* ordered SrSe0.25S0.75 (Pm-3m): r2SCAN (remark: doubtful: it includes the strain energy of another functional's geometry) formation energy -2.4 eV per atom
* L10 NiCu, under uniaxial strain of -1% in the [110] direction: PBEsol (remark: doubtful) density of states within about 0.2 eV of the Fermi level 1.130 states/eV per atom
* MoVTe4 (P-6m2): HSE06 largest spin moment on one atom 1.441 μB
* ordered Hf0.25Ti0.75O2 (P-4m2), [110]–[001] shear strain: +2.25%: PBE (remark: doubtful: the cells may differ in a second way, such as a distortion that only some of them made, so their differences needn't come from the stated change) energy relative to the unstrained cell 0.541 meV/atom